compound, symmetry, system, experiment, method, result
high quartz (SiO2), -, -2.4% (11-20) biaxial strain, "SiO2 (amorphous): electron mass 0.5 m_e (film, tunnelling effective mass, thermally grown thin oxide, Fowler-Nordheim tunnelling)", DFT-PBE, mean electron effective mass 0.76 m_e
HfIn3N4, Pm-3m, -, -, SevenNet-l3i5 (machine-learned potential), volume 13 Å³/atom